First-principles data

ZrSi3C4 (space group R3m), on the lattice of TiSi3C4 by r²SCAN -> mean distance to the nearest neighbour 1.876 Å, mean distance from the Zr site to its 4 nearest neighbours 2.086 Å
Mg2LaZn2 (space group I4/mmm), -3% biaxial strain in the (110) plane, other dimensions held by r²SCAN -> mean distance to the nearest neighbour 2.721 Å, shortest distance from Mg to its first shell of neighbours 2.739 Å, longest distance from Mg to its first shell of neighbours 3.091 Å